{"compound": "cubic TiRhCuAl intermetallic", "space_group": "F-43m, cubic", "method": "r²SCAN", "near-Fermi-level density of states (DOS, window half-width ≈ 0.4 eV) [states/eV per atom]": 0.656}
{"compound": "tetragonal YCrPt6 intermetallic", "space_group": "P4/mmm, tetragonal", "system": "neutral vacancy on the Pt sublattice (VPt) (next to 8 Pt and 4 Y), simulation box of 32 atoms", "method": "HSE06", "remark": "doubtful: the cells may be in different spin or electronic states, so their differences needn't come from the stated change", "near-Fermi-level density of states (DOS, window half-width ≈ 0.4 eV) [states/eV per atom]": 0.497, "spin polarization near E_F [%]": 23.67, "cell spin magnetic moment [Bohr magnetons]": 8.941}
{"compound": "BaSr2Ca3", "space_group": "P4/mmm", "system": "(110) surface, 13.0 Å film", "method": "r²SCAN", "average nearest-neighbour interatomic distance [angstrom]": 3.978, "shortest interatomic contact [angstrom]": 3.935}
{"compound": "cubic Cr3Ir intermetallic", "space_group": "Pm-3n, cubic", "method": "rev-vdW-DF2", "near-Fermi-level density of states (DOS, window half-width ≈ 0.4 eV) [states/eV per atom]": 1.406}
{"compound": "Cr3C", "space_group": "Pnma", "method": "PET-OMat-S (machine-learned potential)", "V/N [Å³/atom]": 9.7}
{"compound": "monoclinic LiMnF4 (lithium manganese fluoride)", "space_group": "P2_1/c, monoclinic", "system": "(110)-oriented surface, 8.5 Å thick film", "method": "HISS", "E_vac − E_CBM [eV]": 4.69}
{"compound": "tetragonal Ti2TaNbCo12 intermetallic", "space_group": "P4/mmm, tetragonal", "system": "substitutional Mo on the Ti site (MoTi), 1-in-4 replacement", "method": "PET-OMat-S (machine-learned potential)", "energy of substitution [eV]": 0.90}
{"compound": "hexagonal Zr6FeAl2 intermetallic", "space_group": "P-62m, hexagonal", "system": "neutral Fe antisite on the Al site (FeAl), 27-site supercell, all Δμ = 0 relative to the elemental phases", "method": "revTPSS", "remark": "doubtful: it includes the strain energy of another functional's geometry", "formation enthalpy [eV]": 1.50}